First-principles data

interstitial C near the interface of nitrided SiO2 on 4H-SiC(11-20), 0.9 Å into the amorphous SiO2 from interface 2, bonded to 1 N at charge +2, bonded to 1 H + 1 O + 2 Si at charge -2 by HISS (remark: one site in one model; one charge is only metastable; includes a wider rearrangement of the stack; the defect moves or rebonds away from this site; the same calculation in HSE06 missed its lab check) → (-1/-2) charge transition level above the VBM of 4H-SiC 4.17 eV